Calculated properties

TiGeO4 in P-42_1m, superlattice with 2/2 periodicity by DFT (r2SCAN) -> median energy of the optical transitions 7.008 eV
MgZnC in P4/mmm, 4 + 4 superlattice by hybrid DFT (HSE06) -> median energy of the optical transitions 5.378 eV
TlAgSe in P4/nmm by DFT (PBEsol) -> median energy of the optical transitions 2.142 eV
cubic SrTiO3 by HSE06+BSE -> median energy of the optical transitions 5.830 eV